DFT results

pyrite-type PdAs<sub>2</sub>; anisotropic Eliashberg theory in PBEsol; superconducting critical temperature T<sub>c</sub> (anisotropic Migdal–Eliashberg) 0.0 K
RbBiCl<sub>2</sub>F<sub>2</sub> [P2<sub>1</sub>/m]; r2SCAN, of the electrons alone, at long wavelengths; birefringence Δn 0.214; optical index n 1.690
Y<sub>3</sub>Se<sub>4</sub> [Pm-3m]; r2SCAN+rVV10; crystal density 5.24 g cm⁻³; energy above the convex hull of competing phases 93 meV per atom; crystal binding energy relative to isolated atoms 5.49 eV atom⁻¹; total density of states (TDOS) at E<sub>F</sub> 0.21 per eV per atom
NbBO<sub>4</sub> [I4<sub>1</sub>/amd]; PBEsol, Reuss's bound at 300 K; Reuss-averaged bulk modulus at 300 K (PBEsol) 257 GPa
LiTaOF<sub>4</sub> [C2]; G₀W₀@r2SCAN; smallest direct quasiparticle gap from G0W0 on top of r2SCAN 7.86 eV; energy difference between the lowest direct and fundamental quasiparticle gaps (G₀W₀, r²SCAN starting point) 0.01 eV
Bi<sub>2</sub>O<sub>3</sub> [P-3m1]; r2SCAN; formation energy from the elements -1.17 eV atom⁻¹; vs experiment: Bi2O3 (monoclinic, P21/c): formation enthalpy -574 kJ/mol (298 K)
CsNiP [Cmcm]; r2SCAN+rVV10; formation energy from the elements -0.46 eV atom⁻¹
Cs<sub>2</sub>Ni<sub>3</sub>S<sub>4</sub> [Fmmm]; r2SCAN; low-frequency dielectric constant 8.5